an O vacancy near the interface of amorphous ZrO2 on amorphous Al2O3, 0.1 Å into the amorphous Al2O3 from interface 1 by hybrid DFT (HSE06) (remark: one site in one model; shallow levels aren't counted; the defect moves or rebonds away from this site; a lower structure may be missing) → preferred charge state for a Fermi level at the valence band top of amorphous ZrO2 2 e, thermodynamically stable charge state for EF at the a-ZrO2 CBM -1 e